Computed values

MgZn6V12O24 (No. 1); r²SCAN+U; E_hull 68 meV per atom; mass density 5.19 g cm⁻³